Calculated properties

* uncovered In$_{0.5}$Ga$_{0.5}$As (110) crystal face, etch step *Ga + *AsH2 + HBr(g) → *Ga-Br + AsH3(g) (HBr turning AsH2 into AsH3, with its Br going to Ga; once the site has reacted with 2 HBr), 1.46 nm² cell: r²SCAN+rVV10 (remark: the alloy is an ordered stand-in; so low a frequency is only rough) TS imag. freq. (lower limit) 196 cm⁻¹
* α-cristobalite SiO$_2$(101) with a single-silanol density of 4.9 nm⁻², reaction O-SiH3* + MeOH → O-SiH2(OMe)* + H2 (co-reactant's ligand exchange; following O-H* + SiH3(NiPr2) → O-SiH3* + HNiPr2; the grafted Si is bonded to one O of the surface), 1.63 nm² cell: r²SCAN+rVV10 lower bound on the imaginary barrier frequency ω‡ 947 cm⁻¹
* otherwise adsorbate-free GaP(110), reaction Al(CH3)2* → AlCH3* + CH3* (decomposition of an adsorbed fragment; the group's CH3 moves to a surface Ga atom that is bonded to its site, and its Al atom bonds to a surface P atom that is two bonds from its site) at two bonded surface atoms (Ga-CH3 and P-Al(CH3)2), 1.25 nm² cell: r²SCAN+rVV10 (remark: the surface rearranged as it relaxed; so low a frequency is only rough) lower bound on the imaginary barrier frequency ω‡ 46 cm⁻¹
* uncovered Cu$_2$O (111) crystal face, etch step *Cu + *OH + HCl(g) → *Cu-Cl + H2O(g) (HCl turning OH into H2O; once the site has reacted with 1 HCl), 1.24 nm² cell: r²SCAN+rVV10 (remark: other bonds change too; the saddle covers only a later part of the step; the surface is metastable, as it has a lower form; so low a frequency is only rough) TS imag. freq. (lower limit) 56 cm⁻¹